First-principles data

| formula | case | functional | remark | IR intensity per cell with the field normal to the surface [km/mol] |
|---|---|---|---|---|
| (101) surface of α-cristobalite SiO₂ with 4.9 Q³ silanols/nm² | band of the C-C stretch of CH bonded to two C and Hf (the lower in wavenumber of 2 such; 2 modes per cell) at the reacting site after the step O-H* + HfCp2Cl2 → O-Hf(C5H5)2Cl* + HCl, 1.6 nm² cell | r2SCAN+rVV10 | not checked against measurements; the product may have lower forms | 2.2 |